DFT results

At the r2SCAN level, PdPtCo2(110) (space group P4/mmm, #123) (5.6 Å thick film) shows a mean distance to the nearest neighbour of 2.602 Å, a distance between the film's outermost nuclei of 3.914 Å and a shortest distance between two atoms of 2.559 Å.
At the PBEsol level, the (010) surface of UCoGe (space group Pnma) (6.5 Å film) shows a mean distance to the nearest neighbour of 2.276 Å, a distance between the film's outermost nuclei of 4.756 Å and a shortest distance between two atoms of 2.139 Å.
According to PBEsol, a film, in (10-10) orientation, of BiInO2 (around 9 Å in thickness, indices relative to the ordered structure's axes, outermost Bi exchanged for As) has a mean distance to the nearest neighbour of 2.188 Å, a height between the outermost atoms of 7.111 Å and a distance from a replaced site to the nearest atom of the rest of the film of 2.084 Å.
At the r2SCAN level, the (010) surface of Ti3Mo5 (space group C2/m) (6.7 Å film) shows a mean distance to the nearest neighbour of 2.655 Å, a distance between the film's outermost nuclei of 4.610 Å and a shortest distance between two atoms of 2.635 Å.